Compound, Symmetry, Theory, Maximum local magnetic moment [μB], Saturation magnetisation μ_0M_s [T], Energy advantage of parallel spin alignment over the best alternative arrangement [meV per magnetic atom]
NiZnGeO4, P4122, r2SCAN+U, 1.68, 0.00, -3